formula	symmetry	system	method	result
BaCuP	P63/mmc	+1% uniaxial strain along [0001]	PET-OMat-S (machine-learned potential)	mean atomic volume 23.9 Å^3/atom
ordered Hf0.25Ti0.75	Imm2	-1.2% [100] uniaxial strain	DFT-PBEsol	electronic DOS in a window of about ±0.2 eV centered on the Fermi energy 1.053 states/eV per atom; mean Fermi velocity ⟨v_F⟩ 2.635 10⁵ m/s; strain energy per atom 0.825 meV per atom; longitudinal stress in uniaxial tension (+) or compression (−) -1.478 GPa